Cr2MgSrO8 in I-4m2
functional: PBEsol
remark: without LO-TO splitting
highest phonon wavenumber at q = 0 (without LO–TO splitting): 952 cm-1

Pb2Sn4STe5 in P3m1
functional: PBEsol
ΔHf: -0.34 eV per atom

NiSiP2 in P-4m2, -0.5% biaxial strain in the (001) plane
functional: MACE-MPA-0 (machine-learned potential)
volume: 16.8 Å^3/atom

Ba3Ti2O7 in Imm2, -2% biaxial strain in the (010) plane
functional: PBEsol
electron band mass: 0.60 mₑ

Ti4O5 in I4/m, +1% biaxial strain in the (001) plane
functional: HSE12s
density of electronic states g(E) within roughly 0.2 eV on either side of the Fermi level: 0.213 states/eV per atom
E(ε) − E(0): 2.989 meV/atom
average in-plane stress (σxx + σyy)/2 (tensile > 0): 4.850 GPa

Al2MnFe4 in R-3m, at 2 GPa
functional: MS-B86bl
density of electronic states g(E) within roughly 0.2 eV on either side of the Fermi level: 0.615 states/eV per atom
near-EF spin polarization: -16.83 %
largest atomic spin magnetic moment: 2.761 Bohr magnetons

K3NaNb4O12 in Im-3m, -3.6% biaxial strain in the (111) plane
functional: PET-OMat-S (machine-learned potential)
volume: 12.7 Å^3/atom

Fe3N2 in R-3c, spins 120° order
functional: r²SCAN
magnetization M: 0.00 μB/atom

KRhS2 in R3m
functional: PET-OMAD-S (machine-learned potential)
ΔHf: -0.82 eV per atom

La4Zn4SiGe3 in C2
functional: SG4
volume: 22.1 Å^3/atom

Mg4Pt2GaSn in P-6m2
functional: SCAN
theoretical energy band gap: 0.00 eV

Cd2PbK2Te4 in C2/m, -2% uniaxial strain along [100]
functional: HSE06
volume: 35.7 Å^3/atom